Computed values

According to DFT (r2SCAN), Li replacing Ga in hexagonal CaRh₃GaGe [P-6m2] (1 of 6 replaced) has a substitutional energy of 1.63 eV.

According to DFT (r2SCAN), Al replacing Ga (next to 3 As and 1 P) in orthorhombic In₅Ga₃PAs₇ [Pmm2] (1 of 6 replaced) has a substitutional energy of -0.40 eV.

According to DFT (r2SCAN), Co replacing Fe in tetragonal ScFeGe [P4/nmm] (1 of 8 replaced) (remark: doubtful) has a substitutional energy of 0.05 eV.

According to hybrid DFT (HSE06), S replacing O (2-fold site) in monoclinic K₂H₆CoP₂O₈ [C2/m] (1 of 16 replaced) has a substitutional energy of 2.78 eV.

At the DFT (PBEsol) level, Fe replacing Si in beta-K2SO4-type Ba₂SiO₄ (1 of 4 replaced) shows a substitutional energy of 5.93 eV.

According to MACE-MPA-0 (machine-learned potential), Cl replacing O (site 1 of 3) in monoclinic HfAsO₄F [C2/m] (1 of 16 replaced) has a substitutional energy of 2.59 eV.

At the DFT (PBEsol) level, Al replacing Cd (site 2 of 3) in monoclinic CdZnTe₂ [C2] (1 of 9 replaced) (remark: doubtful) shows a substitutional energy of 0.86 eV.

According to PET-MAD-S 1.6 (machine-learned potential), Sc replacing Nb in monoclinic Nb₂Mo₂C₃ [C2/m] (1 of 8 replaced) has a substitutional energy of -0.74 eV.

According to DFT (PBEsol), Li substituting for Au (12-fold site) in Au7Cu2 [P-62m] (1 in 21) has a substitutional energy of -1.22 eV.

According to DFT (PBEsol), Bi replacing Al in purple gold (AuAl₂) (1 of 32 replaced) (remark: doubtful) has a substitutional energy of 1.47 eV.

According to r²SCAN+rVV10, Al replacing Zn (site 1 of 2) in orthorhombic Mg₃CdZn₂O₆ [Pmm2] (1 of 8 replaced) (remark: doubtful: it includes the strain energy of another functional's geometry) has a substitutional energy of -3.33 eV.

At the WC level, Bi replacing Mg in chalcopyrite MgGeP₂ (1 of 10 replaced) (remark: doubtful: it includes the strain energy of another functional's geometry) shows a substitutional energy of 2.89 eV.